Simulation summary

Fe4Cu3CdO12 (space group Im-3); GAM; DOS near EF (about ±0.4 eV) 0.353 states/eV per atom; spin polarization P close to the Fermi level -4.73 %; maximum spin magnetic moment on a single atom 3.198 μB
Sr2Ag3Zn (space group Fmmm), Ga_Zn, 1 in 6; SOGGA; DOS near EF (about ±0.4 eV) 0.532 states/eV per atom
HfMnPd6 (space group P63/mmc), Fe substituting for Mn, 1 in 4; r2SCAN; DOS near EF (about ±0.4 eV) 0.616 states/eV per atom; spin polarization P close to the Fermi level 2.65 %; net magnetic moment of the simulation cell (spin only) 16.22 μB; maximum spin magnetic moment on a single atom 4.294 μB
Ti2Co3Al3 (space group P4mm), Zn_Al (12-fold site), 1 in 12; r2SCAN+SOC; DOS near EF (about ±0.4 eV) 0.583 states/eV per atom
MgPtCuIn (space group F-43m), Pd_Cu, 1 in 8; WC; DOS near EF (about ±0.4 eV) 0.317 states/eV per atom
MgSc3S (space group Pm-3m), Mn_Mg, 1 in 8; SOGGA (remark: doubtful); DOS near EF (about ±0.4 eV) 0.863 states/eV per atom
Hf3Ti2C2N3 (space group R-3m), Ti_Hf⁰ (next to 6 C), 40-atom cell; MVS; DOS near EF (about ±0.4 eV) 0.287 states/eV per atom
Pd8In2Bi (space group Cmmm), Cd_In, 1 in 6; r2SCAN; DOS near EF (about ±0.4 eV) 0.448 states/eV per atom
PtAu15 (space group P-6m2), Pt_Au⁰ (site 5 of 5), 32-atom cell; PBEsol; DOS near EF (about ±0.4 eV) 0.353 states/eV per atom
Rh3Cu (space group P-6m2), v_Rh⁰ (next to 12 Rh), 36-atom cell; r2SCAN (remark: doubtful: the average over energy may be far from the value at the Fermi level itself, and can even change the other way); DOS near EF (about ±0.4 eV) 1.390 states/eV per atom
LaAg6Al2 (space group P4/mmm), Ga_Al, 1 in 8; r2SCAN+SOC; DOS near EF (about ±0.4 eV) 0.404 states/eV per atom
TiNiSi4 (space group C2/m), v_Ni⁰, 36-atom cell; rev-vdW-DF2; DOS near EF (about ±0.4 eV) 0.387 states/eV per atom
Zr6CN4O (space group C2); PBEsol; DOS near EF (about ±0.4 eV) 0.308 states/eV per atom; Voigt–Reuss–Hill shear modulus 147.8 GPa; modulus of elasticity (Hill average) 369.9 GPa; Γ-point frequency of the computational cell's topmost phonon branch 623.6 cm⁻¹; enthalpy of mixing ΔH_mix from the C2/m end members Zr6C5O and Zr6N5O -21.46 meV atom⁻¹; νH 0.251
Cs2LiCdF6 (space group Fm-3m); r2SCAN; DOS near EF (about ±0.4 eV) 0.965 states/eV per atom
W4Ni9 (space group R-3m); HSE06; DOS near EF (about ±0.4 eV) 0.712 states/eV per atom
MoCoNi2Si5 (space group I-4m2); r2SCAN+SOC; DOS near EF (about ±0.4 eV) 0.402 states/eV per atom